DFT results

HSE06 gives Ni2CuAl3 (space group Cmmm) a bulk modulus of 154 GPa.

r2SCAN gives Na6H4IBr (space group C2/m) (remark: doubtful) an electron band mass of 0.54 mₑ.

HSE06 predicts that Pb3S2Se (space group I4/mmm) (under an applied pressure of 2 GPa) has an a-axis lattice constant of 4.223 Å, a unit-cell parameter c of 17.90 Å, a ρ of 7.956 g/cm3, an avg. NN distance rNN of 2.946 Å, a distance from selenium to the closest atom in its first coordination shell of 2.986 Å and a longest Se–X distance (X = first-shell neighbor) of 3.039 Å.

HSE06 gives ZnPbAs2 (space group R3m) a N(E) within ~0.2 eV of EF of 0.056 states/eV per atom.